Computed values

hexagonal HfTiP2 (P-6m2, No. 187) | r²SCAN | Fermi-level DOS projected onto Hf 5d orbitals (per eV per Hf atom) 0.43 | Fermi-level DOS projected onto Ti 3d orbitals (per eV per Ti atom) 0.78 | Fermi-level DOS projected onto P 3p orbitals (per eV per P atom) 0.041
tetragonal NdMgSi2 (I4_1/amd, No. 141) | r²SCAN | Fermi-level DOS projected onto Nd 5d orbitals (per eV per Nd atom) 0.39 | Fermi-level DOS projected onto Si 3p orbitals (per eV per Si atom) 0.18
BaCu3Ge2 (C2/m) | r²SCAN | Fermi-level DOS projected onto Ba 5d orbitals (per eV per Ba atom) 0.50 | Fermi-level DOS projected onto Cu 3d orbitals (per eV per Cu atom) 0.13 | Fermi-level DOS projected onto Ge 4s orbitals (per eV per Ge atom) 0.026 | Fermi-level DOS projected onto Ge 4p orbitals (per eV per Ge atom) 0.53
tetragonal Y2ScAgN (P4/mmm, No. 123) | r²SCAN | Fermi-level DOS projected onto Y 4d orbitals (per eV per Y atom) 0.64 | Fermi-level DOS projected onto Sc 3d orbitals (per eV per Sc atom) 0.50 | Fermi-level DOS projected onto Ag 4d orbitals (per eV per Ag atom) 0.078 | Fermi-level DOS projected onto N 2p orbitals (per eV per N atom) 0.011
orthorhombic La3Ru2Cu2Ge4 (Immm, No. 71) | r²SCAN | Fermi-level DOS projected onto La 5d orbitals (per eV per La atom) 0.76 | Fermi-level DOS projected onto La 4f orbitals (per eV per La atom) 0.053 | Fermi-level DOS projected onto Ru 4d orbitals (per eV per Ru atom) 0.47 | Fermi-level DOS projected onto Cu 3d orbitals (per eV per Cu atom) 0.081 | Fermi-level DOS projected onto Ge 4s orbitals (per eV per Ge atom) 0.017 | Fermi-level DOS projected onto Ge 4p orbitals (per eV per Ge atom) 0.21
tetragonal SmCoSi (P4/nmm, No. 129) | r²SCAN | Fermi-level DOS projected onto Sm 5d orbitals (per eV per Sm atom) 0.43 | Fermi-level DOS projected onto Co 3d orbitals (per eV per Co atom) 0.34 | Fermi-level DOS projected onto Si 3p orbitals (per eV per Si atom) 0.20
tetragonal Zr5Au4Al (P4/mmm, No. 123) | r²SCAN | Fermi-level DOS projected onto Zr 4d orbitals (per eV per Zr atom) 1.35 | Fermi-level DOS projected onto Au 5d orbitals (per eV per Au atom) 0.15 | Fermi-level DOS projected onto Al 3p orbitals (per eV per Al atom) 0.24
rhombohedral Mn2Sb3 (R-3c, No. 167) | r²SCAN | Fermi-level DOS projected onto Mn 3d orbitals (per eV per Mn atom) 0.40 | Fermi-level DOS projected onto Sb 5s orbitals (per eV per Sb atom) 0.030 | Fermi-level DOS projected onto Sb 5p orbitals (per eV per Sb atom) 0.36
tetragonal Ba2Al4Ge3Si (P-4m2, No. 115) | r²SCAN | Fermi-level DOS projected onto Ba 5d orbitals (per eV per Ba atom) 0.35 | Fermi-level DOS projected onto Al 3p orbitals (per eV per Al atom) 0.28 | Fermi-level DOS projected onto Ge 4s orbitals (per eV per Ge atom) 0.053 | Fermi-level DOS projected onto Ge 4p orbitals (per eV per Ge atom) 0.17 | Fermi-level DOS projected onto Si 3p orbitals (per eV per Si atom) 0.34
orthorhombic Ni5Pt (Cmmm, No. 65) | r²SCAN | Fermi-level DOS projected onto Ni 3d orbitals (per eV per Ni atom) 1.26 | Fermi-level DOS projected onto Pt 5d orbitals (per eV per Pt atom) 0.49
AcRhSbO (P4/nmm) | r²SCAN | Fermi-level DOS projected onto Ac 6d orbitals (per eV per Ac atom) 0.14 | Fermi-level DOS projected onto Ac 5f orbitals (per eV per Ac atom) 0.054 | Fermi-level DOS projected onto Rh 4d orbitals (per eV per Rh atom) 0.62 | Fermi-level DOS projected onto Sb 5s orbitals (per eV per Sb atom) 0.006 | Fermi-level DOS projected onto Sb 5p orbitals (per eV per Sb atom) 0.38 | Fermi-level DOS projected onto O 2p orbitals (per eV per O atom) 0.033
CsGa7 (R-3m) | r²SCAN | Fermi-level DOS projected onto Ga 4s orbitals (per eV per Ga atom) 0.092 | Fermi-level DOS projected onto Ga 4p orbitals (per eV per Ga atom) 0.13
orthorhombic LaIrGe2 (Immm, No. 71) | r²SCAN | Fermi-level DOS projected onto La 5d orbitals (per eV per La atom) 0.47 | Fermi-level DOS projected onto La 4f orbitals (per eV per La atom) 0.073 | Fermi-level DOS projected onto Ir 5d orbitals (per eV per Ir atom) 0.43 | Fermi-level DOS projected onto Ge 4s orbitals (per eV per Ge atom) 0.022 | Fermi-level DOS projected onto Ge 4p orbitals (per eV per Ge atom) 0.28
orthorhombic Pd4CuZn8 (Pmm2, No. 25) | r²SCAN | Fermi-level DOS projected onto Pd 4d orbitals (per eV per Pd atom) 0.16 | Fermi-level DOS projected onto Cu 3d orbitals (per eV per Cu atom) 0.069 | Fermi-level DOS projected onto Zn 3d orbitals (per eV per Zn atom) 0.006
tetragonal Ni4FeS4 (I-42m, No. 121) | r²SCAN | Fermi-level DOS projected onto Ni 3d orbitals (per eV per Ni atom) 0.88 | Fermi-level DOS projected onto Fe 3d orbitals (per eV per Fe atom) 0.23 | Fermi-level DOS projected onto S 3p orbitals (per eV per S atom) 0.34
hexagonal YbCuAl (P-62m, No. 189) | r²SCAN | Fermi-level DOS projected onto Yb 5d orbitals (per eV per Yb atom) 0.73 | Fermi-level DOS projected onto Yb 4f orbitals (per eV per Yb atom) 1.26 | Fermi-level DOS projected onto Cu 3d orbitals (per eV per Cu atom) 0.10 | Fermi-level DOS projected onto Al 3p orbitals (per eV per Al atom) 0.60
monoclinic Ti6VAl3 (P2_1/m, No. 11) | r²SCAN | Fermi-level DOS projected onto Ti 3d orbitals (per eV per Ti atom) 0.88 | Fermi-level DOS projected onto V 3d orbitals (per eV per V atom) 0.50 | Fermi-level DOS projected onto Al 3p orbitals (per eV per Al atom) 0.20
monoclinic copper silver selenide (AgCuSe) (C2/m, No. 12) | r²SCAN | Fermi-level DOS projected onto Ag 4d orbitals (per eV per Ag atom) 0.013 | Fermi-level DOS projected onto Cu 3d orbitals (per eV per Cu atom) 0.031 | Fermi-level DOS projected onto Se 4p orbitals (per eV per Se atom) 0.063
orthorhombic SrLaGe (Pnma, No. 62) | r²SCAN | Fermi-level DOS projected onto Sr 4d orbitals (per eV per Sr atom) 0.21 | Fermi-level DOS projected onto La 5d orbitals (per eV per La atom) 0.37 | Fermi-level DOS projected onto La 4f orbitals (per eV per La atom) 0.046 | Fermi-level DOS projected onto Ge 4s orbitals (per eV per Ge atom) 0.012 | Fermi-level DOS projected onto Ge 4p orbitals (per eV per Ge atom) 0.10
triclinic KAg2IrBr8 (P-1, No. 2) | r²SCAN+rVV10 | Fermi-level DOS projected onto Ag 4d orbitals (per eV per Ag atom) 0.53 | Fermi-level DOS projected onto Ir 5d orbitals (per eV per Ir atom) 0.73 | Fermi-level DOS projected onto Br 4p orbitals (per eV per Br atom) 0.44
monoclinic PtAsTe4 (C2/m, No. 12) | r²SCAN+rVV10 | Fermi-level DOS projected onto Pt 5d orbitals (per eV per Pt atom) 0.26 | Fermi-level DOS projected onto As 4s orbitals (per eV per As atom) 0.11 | Fermi-level DOS projected onto As 4p orbitals (per eV per As atom) 0.18 | Fermi-level DOS projected onto Te 5s orbitals (per eV per Te atom) 0.025 | Fermi-level DOS projected onto Te 5p orbitals (per eV per Te atom) 0.42
monoclinic Co2SnAs (P2_1/c, No. 14) | r²SCAN | Fermi-level DOS projected onto Co 3d orbitals (per eV per Co atom) 0.15 | Fermi-level DOS projected onto Sn 5s orbitals (per eV per Sn atom) 0.007 | Fermi-level DOS projected onto Sn 5p orbitals (per eV per Sn atom) 0.026 | Fermi-level DOS projected onto As 4s orbitals (per eV per As atom) 0.008 | Fermi-level DOS projected onto As 4p orbitals (per eV per As atom) 0.038
monoclinic Ca4In5Ga2 (P2/m, No. 10) | r²SCAN | Fermi-level DOS projected onto Ca 3d orbitals (per eV per Ca atom) 0.40 | Fermi-level DOS projected onto In 5s orbitals (per eV per In atom) 0.053 | Fermi-level DOS projected onto In 5p orbitals (per eV per In atom) 0.44 | Fermi-level DOS projected onto Ga 4s orbitals (per eV per Ga atom) 0.049 | Fermi-level DOS projected onto Ga 4p orbitals (per eV per Ga atom) 0.49
α-dysprosium | r²SCAN | Fermi-level DOS projected onto Dy 5d orbitals (per eV per Dy atom) 0.78